compound & symmetry & case & functional & result \\
\hline
Ca8Pd6CuAg & Fmm2 & -3% biaxial strain in the (100) plane & DFT (r2SCAN) & longest distance from Cu to its first shell of neighbours 2.513 Å; strain normal to the (100) plane 3.563 % \\
La2AlSi2 & Immm & - & MACE-MPA-0 (machine-learned potential) & lowest optical phonon at the zone centre (negative if imaginary) 94.44 cm⁻¹ \\
Sr3Sb2O8 & R-3m & +1% biaxial strain in the (0001) plane & hybrid DFT (HSE06) & calculated smallest direct gap 4.439 eV \\
Sc2S2Te & Immm & -1.5% biaxial strain in the (001) plane & DFT (r2SCAN) & mean electron mass 0.72 electron masses \\
KHBr2 & I4/mcm & +1.5% shear strain between [001] and [100] & DFT (PBEsol) & mean electron mass 0.34 electron masses \\
SrSnZr2O6 & R3 & at 4 GPa & hybrid DFT (HSE06) & lattice constant a 5.691 Å; lattice constant c 15.16 Å; density 5.678 g/cm³; mean distance to the nearest neighbour 2.117 Å; shortest distance from Sn to its first shell of neighbours 2.319 Å; longest distance from Sn to its first shell of neighbours 2.319 Å \\
Ba2TiSnO6 & P4/mmm & P4/mmm order with 33% unlike pairs & RPA@r2SCAN & energy relative to the Fm-3m order 11.74 meV/atom \\
Ni4Cu3 & I4/mmm & -1.5% biaxial strain in the (001) plane & PBEsol+DMFT & largest lasting moment of a d shell in the paramagnet 0.278 μB; largest instantaneous moment of a d shell 1.012 μB; mass enhancement of the quasiparticles 2.085 \\